First-principles data

Calculations on an interstitial H atom in RbNa$_2$BiTe$_3$ (space group P2$_1$3) with r²SCAN+rVV10, against HSE06's band edges yield a defect's donor level, below the conduction-band bottom of 0.94 eV, a defect's acceptor level, above the valence-band top of 1.29 eV and a defect's deepest level, from the nearer band edge of 0.94 eV.
With r²SCAN+U, we obtain for Mg$_3$FeSi$_4$O$_{12}$ (space group Pm) (remark: the magnetic order is undecided) a largest atomic moment of 3.44 μB, a magnetisation of 0.00 T and a lead of parallel spins over the best other order of 0.0 meV per magnetic atom.